Task: estimate the r2SCAN+U result for FePdTeO6 in P4_2nm, No. 102.
Answer: Fe-site V_zz 2.69 ×10²¹ V/m², (V_xx − V_yy)/V_zz at the Fe site 0.56, Te-site V_zz -3.42 ×10²¹ V/m² and (V_xx − V_yy)/V_zz at the Te site 0.48